{"compound": "HoCd2", "space_group": "P6/mmm", "method": "DFT-PBEsol", "volume [Å³ per atom]": 24}
{"compound": "Ti2WCu", "space_group": "P4/mmm", "system": "neutral Cu monovacancy (V_Cu), 32-atom host supercell", "method": "BEEF-vdW", "density of states within about 0.4 eV of the Fermi level [states/eV per atom]": 1.014}
{"compound": "ordered Mg0.75Zn0.25Se", "space_group": "P-43m", "system": "Te dopant on a Se site (Te_Se), 25% Te-doped", "method": "hybrid DFT (HSE06)", "lattice constant a [Å]": 6.015, "mean distance from the doped site to its 4 nearest neighbours [Å]": 2.710, "change in volume per atom [%]": 6.412}
{"compound": "YNi2Zn4", "space_group": "I4/mmm", "method": "r2SCAN+rVV10", "density of states within about 0.2 eV of the Fermi level [states/eV per atom]": 0.455}
{"compound": "hexagonal potassium bismuthide", "space_group": "P6_3/mmc", "system": "(0001) surface plane, 21.7 Å slab", "method": "HISS+SOC", "ionization potential [eV]": 2.3}
{"compound": "Cd3Hg2Se2S3", "space_group": "Imm2", "method": "hybrid DFT (HSE06)", "energy of mixing from Cd3Hg2Se5 and Cd3Hg2S5 in the Imm2 structure [meV/atom]": 8.888}
{"compound": "CaNd2Ni4Ga2", "space_group": "C2/m", "method": "DFT-PBEsol", "volume [Å³ per atom]": 18}
{"compound": "Hf5ZrTi2N4", "space_group": "P1", "system": "F dopant on a N site (F_N) (next to 3 Hf, 2 Ti and 1 Zr), 1 out of 12", "method": "BEEF-vdW", "remark": "doubtful: it includes the strain energy of another functional's geometry", "substitution energy [eV]": 0.6}
{"compound": "cadmium diarsenide (CdAs2)", "space_group": "I4_122", "system": "Sc dopant on a Cd site (Sc_Cd), 1 out of 8", "method": "DFT (LDA)", "remark": "doubtful: it includes the strain energy of another functional's geometry", "substitution energy [eV]": -0.9}
{"compound": "CoNi4Pd", "space_group": "P4/mmm", "method": "PET-OMat-S (machine-learned potential)", "volume [Å³ per atom]": 12}
{"compound": "Zn8S5SeTe2", "space_group": "P3m1", "method": "DFT (r2SCAN)", "theoretical widest gap near the Fermi level [eV]": 0.774, "theoretical gap between filled and empty levels [eV]": 0.774}
{"compound": "211 MAX phase Ta2AlC", "system": "Pt dopant on an Al site (Pt_Al), 1 out of 8", "method": "hybrid DFT (HSE06)", "density of states within about 0.4 eV of the Fermi level [states/eV per atom]": 0.296}
{"compound": "Nb3Se4", "space_group": "P6_3/m", "system": "Rh dopant on a Nb site (Rh_Nb), 1 out of 12", "method": "DFT (r2SCAN)", "lattice constant a [Å]": 10.12, "lattice constant c [Å]": 3.491, "mean distance from the doped site to its 8 nearest neighbours [Å]": 2.740, "change in volume per atom [%]": 0.448}
{"compound": "Ga6P5Sb", "space_group": "P3m1", "system": "neutral Ga monovacancy (V_Ga) (site 5 of 6), 48-atom host supercell, chemical potentials taken from the elemental phases", "method": "DFT (r2SCAN)", "remark": "doubtful", "defect formation energy [eV]": 3.6}
{"compound": "Sr2TiO3F2", "space_group": "P4/nmm", "system": "(100) surface, 5.6 Å film", "method": "DFT (r2SCAN)", "electron affinity [eV]": 2.3}
{"compound": "Sn3Ge3STe5", "space_group": "P1", "system": "neutral S-on-Sn antisite (next to 2 S and 4 Te), 24-atom cell, from the pure elements", "method": "hybrid DFT (HSE06)", "remark": "doubtful: it includes the strain energy of another functional's geometry", "defect formation energy [eV]": 1.3}